## LuHfNO2 in #74
MACE-MPA-0 (machine-learned potential) results
remark: without LO-TO splitting
highest Γ-point phonon frequency: 739 cm-1

## MgZnC in #216
HSE06 results
calculated electronic band gap: 1.47 eV

## WMoGeSi3 in P4mm, +1.5% biaxial strain in the (001) plane
r²SCAN results
volume per atom: 14.2 Å³ per atom

## NaLiMoO4 in #82
PET-OMat-S (machine-learned potential) results
remark: without LO-TO splitting
highest Γ-point phonon frequency: 828 cm-1

## NbMoAl6 in P4/mmm, -3% uniaxial strain along [001]
rVV10 results
calculated electronic band gap: 0.00 eV

## InSb3S2Te4 in #6, +2% biaxial strain parallel to (001)
r²SCAN+D3(BJ) results
calculated electronic band gap: 0.41 eV

## CdTe (cadmium(II) telluride) in #139
rVV10 results
density of states within about 0.2 eV of the Fermi energy: 0.377 states/eV per atom
mean Fermi velocity ⟨v_F⟩: 5.595 10⁵ m/s

## Ta3Ru2 in R-3m, on the lattice of Mo3Ru2
LDA (VWN) results
density of states within about 0.2 eV of the Fermi energy: 1.205 states/eV per atom

## SrRu2O6 in #193
N12 results
volume per atom: 13.5 Å³ per atom

## Mn2Co3Zn in #164
PBEsol+DMFT results
largest local d moment surviving at long times in the paramagnet: 3.349 μ_B
largest instantaneous d-shell magnetic moment: 3.552 μ_B

## CrIr2Zn in P4/mmm
PBEsol results
B_0: 270 GPa

## CuNCO in Pm
r²SCAN50 results
calculated smallest direct gap: 5.575 eV
median of the optical transition energies: 9.277 eV

## Cs2SnCl3Br in #107
WC results
calculated smallest direct gap: 1.286 eV

## ordered Cd0.5Hg0.25Zn0.25S in #1
LAK results
remark: doubtful: it includes the strain energy of another functional's geometry
energy measured from that of the Pm ordering with an unlike-pair fraction of 62%: -2.552 meV/atom

## MnIr3Al2 in #123
MACE-MPA-0 (machine-learned potential) results
remark: not the ground state
lowest optical-branch frequency at the BZ center (negative for an imaginary mode): 89.45 cm-1

## ordered Ba0.25Sr0.5Ca0.25S in #65, -2% biaxial strain parallel to (001)
PET-OMat-S (machine-learned potential) results
elastic strain energy: 7.073 meV/atom
average in-plane stress (tensile positive): -2.075 GPa